Simulation summary

Ge₄SiC (No. 156), -1% isotropic strain within the (0001) plane by PET-MAD-S 1.6 (machine-learned potential) → V/N 18.0 Å^3/atom